HfF4(100) with one added HfF4 unit, reaction Hf* + 4 F* + 4 Al(CH3)3(g) → Hf(CH3)4(g) + 4 AlF(CH3)2(g) at the added Hf atom (originally bonded to 6 F), 1.52 nm² cell | r2SCAN+rVV10 (remark: this method missed its lab check on which materials etch) | overall ΔE per removed atom: 3.29 eV
fluorinated α-Al2O3(0001), with 15.3 F per nm², reaction Al* + 3 F* + 3 Hhfac(g) → Al vacancy + Al(hfac)3(g) + 3 HF(g) at a top Al atom (originally bonded to 3 O and 3 F), 1.37 nm² cell | ωB97M-V//r2SCAN+rVV10 (remark: r2SCAN+rVV10 missed its lab check on which materials etch) | overall ΔE per removed atom: 3.08 eV
AlF3 (bulk) in R-3c, etch reaction AlF3(s) + 3 CH4(g) → Al(CH3)3(g) + 3 HF(g) | HSE06-D3(BJ)//r2SCAN+rVV10 (remark: only r2SCAN+rVV10 has a lab check's verdict) | overall ΔE per removed atom: 8.71 eV
m-HfO2(-111) chlorinated to 9.2 Cl per nm², reaction Hf* + 4 Cl* + 2 PMe3(g) → Hf vacancy + HfCl4(PMe3)2(g) at a top Hf atom (originally bonded to 4 O and 3 Cl), cell area 1.31 nm² | r2SCAN+rVV10 (remark: not checked against measurements; includes the strain of a crowded layer; may include a rearrangement of the surface) | overall ΔE per removed atom: -0.58 eV